When CaThB4C4 (space group P4/mnc) is calculated with r2SCAN, the shear modulus is 118 GPa and the Young's modulus is 290 GPa.

When the thorium telluride ThTe₄ (space group P4/nbm) is calculated with r²SCAN+rVV10, the shear modulus is 16 GPa and the Young's modulus is 41 GPa.

We ran r2SCAN on the palladium platinum selenide PdPtSe₂ (space group P4₂/mmc) and found that its shear modulus is 20 GPa and its Young's modulus is 55 GPa.

We ran r2SCAN on rutile (TiO₂) and found that its shear modulus is 121 GPa and its Young's modulus is 309 GPa. Experiment gives it a shear modulus of 113.1 GPa (rutile) and a Young's modulus of 283 GPa (rutile, ceramic).

We ran r2SCAN on the lithium beryllium antimonide LiBeSb (space group P6₃mc) and found that its shear modulus is 53 GPa and its Young's modulus is 122 GPa.

We ran PBEsol on the yttrium magnesium fluoride YMgF₅ (space group C2/c) and found that its shear modulus is 39 GPa and its Young's modulus is 102 GPa.

When the scandium hafnium niobium oxide Sc₆HfNb₅O₂₄ (space group P-1) is calculated with r2SCAN, the shear modulus is 63 GPa and the Young's modulus is 165 GPa.

We ran r2SCAN on KBa₇In₄Nb₄O₂₄ (space group P-43m) and found that its shear modulus is 83 GPa and its Young's modulus is 211 GPa.